Computed values

Crystal  System  Method  Remark  Result
AlP (F-43m) at 6.25% C occupancy of the Al site (1.5×10²¹ C atoms per cm³)  periodic dopants in the neutral charge state, lattice vectors of the r2SCAN-relaxed undoped host, spin-orbit effects omitted  LAK on r²SCAN geometries  not checked against measurements  theoretical mean height above the valence band edge of the majority-spin impurity band in the forbidden gap 1.80 eV; theoretical in-gap impurity band minimum above the VBM (majority spin) 1.56 eV; theoretical top of the majority-spin in-gap impurity band relative to the VBM 1.89 eV; electron occupancy of the in-gap impurity band in the majority-spin channel 97 %; in-gap IB weight on C (majority spin, ↑) 23 %; proportion of the impurity-induced majority-spin gap states on the carbon atom's nearest neighbours 43 %
Ti-doped β-Ga2O3 (C2/m, 8.33% of Ga sites substituted, 3.2×10²¹ cm⁻³)  neutral dopants periodically arranged on sites with 6-fold oxygen coordination, undoped lattice constants from r2SCAN, SOC omitted  LAK on r²SCAN geometries  not checked against measurements  theoretical mean height above the valence band edge of the majority-spin impurity band in the forbidden gap 3.49 eV; theoretical in-gap impurity band minimum above the VBM (majority spin) 3.36 eV; theoretical top of the majority-spin in-gap impurity band relative to the VBM 3.56 eV; electron occupancy of the in-gap impurity band in the majority-spin channel 100 %; in-gap IB weight on Ti (majority spin, ↑) 89 %; proportion of the impurity-induced majority-spin gap states on the titanium atom's nearest neighbours 5 %
nitrogen-doped diamond (Fd-3m, 3.12% of C sites substituted, 5.5×10²¹ cm⁻³)  ordered neutral dopants, r2SCAN lattice parameters of the pristine host, site symmetry 3m, spin-orbit coupling neglected  r²SCAN  not checked against measurements  theoretical mean height above the valence band edge of the majority-spin impurity band in the forbidden gap 2.35 eV; theoretical in-gap impurity band minimum above the VBM (majority spin) 1.91 eV; theoretical top of the majority-spin in-gap impurity band relative to the VBM 2.68 eV; electron occupancy of the in-gap impurity band in the majority-spin channel 100 %; in-gap IB weight on N (majority spin, ↑) 28 %; proportion of the impurity-induced majority-spin gap states on the nitrogen atom's nearest neighbours 47 %
zinc-doped cubic BN (space group F-43m), 1.56% B-site substitution, 1.3×10²¹ cm⁻³  periodic array of neutral dopants, at the undoped r2SCAN lattice, no spin-orbit coupling  TASK on r²SCAN geometries  not checked against measurements; its carriers are neither clearly free nor bound; the valence band edge is ill-defined  theoretical mean height above the valence band edge of the majority-spin impurity band in the forbidden gap 0.10 eV; theoretical in-gap impurity band minimum above the VBM (majority spin) -0.01 eV; theoretical top of the majority-spin in-gap impurity band relative to the VBM 0.24 eV; electron occupancy of the in-gap impurity band in the majority-spin channel 99 %; in-gap IB weight on Zn (majority spin, ↑) 14 %; proportion of the impurity-induced majority-spin gap states on the zinc atom's nearest neighbours 30 %